Simulation summary

An O atom (bonded to C, and to Ti of the surface) of intact adsorbed CoCp(CO)2 on clean C54 TiSi2(001) surface (surface concentration Γ = 0.64 nm⁻²) was studied in r2SCAN ΔSCF on r2SCAN+rVV10 geometries (remark: its lab check passed, but had no case like this; the thin slab distorts; the surface is metastable, as it has a lower form; at best metastable, as a reacted form is lower; a bond of the surface opens), where its O 1s core-level binding energy relative to EF (calibrated against one experimental peak) equals 531.58 eV.

Within r²SCAN, polar orthorhombic (Pca21) ZrO2 with Cr on 12.5% of the cation sites and compensating vacancies on 3.12% of the O sites (0 GPa, one Zr28Cr4O62 quasirandom supercell, spatially uniform +P to −P switching, tetragonal pathway) (remark: not checked against measurements; the tetragonal structure is distorted) is found to have a polarization switching barrier of 80.5 meV per formula unit, an energy difference between the reversed and initial states at fixed dopant positions of 34.0 meV per formula unit and a spontaneous polarization Ps (half the switched charge along c) of 36.2 μC/cm2.

Within ωB97X-D3(BJ), the gas-phase formation of SiF3CH2CH3 and Zn(C2H5)F from SiF4 and Zn(C2H5)2 via ligand exchange is found to have an entropy change of the reaction at 298 K and 1 bar of 14.1 J/(mol K) and a zero-point energy correction to the reaction enthalpy of 2.0 kJ/mol.

One He atom in SiOCN glass (H atomic fraction 11%, model stoichiometry Si40O40N18C10H14) (at one cell's bottleneck, in a ring of 8 Si, 1 C, 2 N and 5 O atoms, centred 2.13 Å from the nearest atom of the undisturbed glass, closest contact He to H 2.19 Å, at the transition state) was studied in r2SCAN+rVV10 (remark: the glass is a bond-switching model), where its He Bader charge equals -0.01 e, its max. atomic displ. (host atoms) equals 0.07 Å and its strain energy stored in the glass equals 0.00 eV.

Rh/Rh(111), single adatom at an A-type step with alternating Rh and Si edge atoms was studied in r2SCAN+rVV10 (remark: this method missed its lab check on barriers; the adatom is metastable, as it's lower once it enters or rearranges the surface; the slab's magnetism may be an artefact; the added element's arrangement is assumed), where its activation energy for adatom hopping on the upper terrace equals 0.119 eV, its Ea for hopping along the step foot equals 0.864 eV, its E_hop for descent over the step (from the upper edge) equals 0.632 eV, its Ehrlich–Schwoebel barrier for hopping (step-descent saddle energy minus terrace saddle energy) equals -0.172 eV, its step-descent barrier by exchange, from the upper step edge equals 0.069 eV and its step-edge (Ehrlich–Schwoebel) barrier for interlayer exchange, descent saddle minus terrace saddle equals -0.735 eV.

Within r2SCAN+rVV10 on rescaled rev-vdW-DF2 geometries, O substituting for one Mo atom at a depth of 1.2 Å in Si-terminated hexagonal MoSi2(10-11) (relaxed O position: off-site) (remark: the same calculation in rev-vdW-DF2 missed its lab check on pure metals) is found to have an E_f(O_Mo) referenced to H2O(g) − H2(g) and solid Mo of 0.89 eV and a segregation energy relative to the equivalent site 4.6 Å below the surface (negative if this site is favored) of -2.45 eV.

Within GGA-PBEsol, rutile TiO2 with 1 Al for Ti and 1 F for O in 16 formula units (lowest arrangement found, stress-free, space group Cm, the ideal rutile cell's axes a ≤ b, single domain at 0 K and fixed strain) (remark: the same calculation in r2SCAN+rVV10 missed its lab check; the cell is polar, so this may be a frozen ferroelectric's response; undoped rutile TiO2 comes out much too soft) is found to have a Tr(ε_static)/3 of 312, a static k-value in the a direction of 199, a static permittivity in the b direction of 199 and a static permittivity εc of 540.

Within ωB97X-D3(BJ), gaseous YI3 (name: yttrium triiodide) is found to have an Y–I distance (center to ligand) of 2.755 Å and an angle subtended at Y by two I atoms of 120 degrees.

gaseous (COF)2 (name: oxalyl fluoride) was studied in ωB97M-V//ωB97X-D3(BJ) (remark: not checked against measurements), where its electron affinity at the fixed neutral geometry equals 0.79 eV and its E(neutral) − E(anion) at the anion's equilibrium geometry equals 2.09 eV.

a single Ta atom adsorbed on graphene was studied in r2SCAN+rVV10, where its minimum adatom–C distance at the TS of the lowest-barrier hop equals 2.27 Å, its saddle-point height over the outermost atom of the clean surface, lowest-energy hopping path equals 2.10 Å, its Bader charge at the saddle point for the most favorable hop equals 0.65 e and its absolute value of the Hirshfeld-projected spin moment on the adatom, easiest-hop TS equals 3.58 μB.

Within r2SCAN-D4//PBE0-D3(BJ), the gas-phase reaction W(CO)4 → W(CO)3 + CO (remark: this method missed its lab check) is found to have a BDE_298 of 204.9 kJ/mol.

An In atom (with a share of the trapped electrons; neighbours O at 2.12, 2.16, 2.29 and 2.34 Å; nearest metal In at 2.75 Å; 3.36 Å from the defect) at interstitial H (charge -1; as a hydroxyl; nearest metals Zn at 2.4 Å, Ga at 2.4 Å, Zn at 2.5 Å, In at 2.7 Å and In at 2.8 Å) in a-InGaZnO4 was studied in r²SCAN (remark: a learned potential made the glass; metals trap two of the electrons, and in HSE06 such forms are almost never as stable as charge +1), where its number of s electrons gained within the atom's sphere on introducing the defect equals 0.09.

the reaction SiBr3N(CH3)2* → N(CH3)2* + SiBr3* on Si-terminated tetragonal WSi2(112) was studied in harmonic transition-state theory on r2SCAN+rVV10//rev-vdW-DF2 (remark: the same calculation in rev-vdW-DF2 missed its lab check on barriers; the saddle is mainly another motion than the bond's breaking; further bonds break past the saddle), where its 200 °C forward rate constant, log10(k/s⁻¹) equals 2.0, its 300 °C forward rate constant, log10(k/s⁻¹) equals 4.0, its 400 °C forward rate constant, log10(k/s⁻¹) equals 5.3, its 300 °C reverse rate constant per site at unit coverages, log10(k/s⁻¹) equals -7.5 and its log10 of the reactive sticking coefficient at 300 °C equals -5.7.

Ce-doped polar orthorhombic HfO2 (Pca2₁) with Ce on 6.25% of cation sites ((111) film, +1% biaxial strain, Hf30Ce2O64 SQS cell, homogeneous polarization switching via Pbcm with O crossing the cation planes) was studied in r2SCAN+rVV10 (remark: not checked against measurements), where its polarization switching barrier equals 172.3 meV per formula unit, its energy difference between the reversed and initial states at fixed dopant positions equals -3.1 meV per formula unit, its spontaneous polarization Ps (half the switched charge along c) equals 70.6 μC/cm2 and its out-of-plane spontaneous polarization equals 40.7 μC/cm2.

NH3-promoted Si–N hydrolysis of the silicon nitride model cluster Si(OH)3-NHSiH3 in water (3 additional explicit water molecules, 1 M etchant, associative mechanism) was studied in ωB97M-V/SMD//B3LYP-D4 (remark: this method missed its lab check; the change with temperature is unreliable; ωB97M-V's Si-N barriers are far below those from measured etch rates), where its Gibbs energy of activation at 80 °C taken as the largest increase from the reactants or any preceding minimum equals 71.1 kJ/mol and its log₁₀(k_TST/s⁻¹) per bond (80 °C, [etchant] = 1 M) equals 2.3.

Within HSE06-D3//r2SCAN+rVV10, HfCp(NMe2)3 adsorbed on amorphous SiO2 with 4.1 F per nm² (0.69 intact molecules per nm²) (remark: not checked against measurements; one small patch, and a learned potential made the glass; the surface is metastable, as it has a lower form) is found to have an energy of adsorption, negative when adsorption is favorable of -1.12 eV.